Computed values

r2SCAN gives η-carbide Mo3Ni3C (remark: the magnetic order is undecided) a maximum local magnetic moment of 0.20 μB, a volume magnetization μ0M of 0.10 T, a modulus of the electron spin polarization P(EF) of 15 % and a min(E_non-FM) − EFM of 1 meV per magnetic atom.

diffusion Monte Carlo on cohesion (with LDA's fixed nodes) predicts that B2 S6 Sr3 (space group C2/c, monoclinic) has a DMC cohesive energy of 4.75 eV atom⁻¹.

the RPA on a reaction (on r2SCAN's orbitals, with some energies from r2SCAN) gives Bi1 Mg3 Sb1 (space group P3m1, trigonal) (remark: with the correction of another form of a product) a RPA reaction energy for releasing solid Mg of 0.55 eV per Mg atom.

PBEsol+DMFT at 600 K with a fixed double counting, paramagnetic predicts that B4 Mn3 W3 (space group Amm2, orthorhombic) has an Eg (DMFT, paramagnetic) of 0.0 eV, a maximum root-mean-square z component of the instantaneous local moment in DMFT of 2.47 μB and a largest long-lived local moment along one axis in paramagnetic DMFT of 1.64 μB.

PBEsol+DMFT at 600 K with a fixed double counting, paramagnetic predicts that Ge4 Mn4 Zr3 (space group Immm, orthorhombic) has an Eg (DMFT, paramagnetic) of 0.0 eV, a maximum root-mean-square z component of the instantaneous local moment in DMFT of 2.97 μB and a largest long-lived local moment along one axis in paramagnetic DMFT of 2.46 μB.

r2SCAN+rVV10 gives the (111) surface of Th3Sn2N2 (space group C2/m) a surface energy of 1.07 J/m^2.

r2SCAN gives the (100) surface of Zr2CuGe4 (space group Amm2) an electron work function of 4.21 eV.

HSE06 gives As2TeSe2 (space group C2/m) a calculated band gap of 1.11 eV. When As2TeSe2 (amorphous) is measured, the optical gap is 1.0 eV (298 K, glass; edge at 15% transmission, 0.178 cm thick (absorption about 8 cm-1), optical transmission).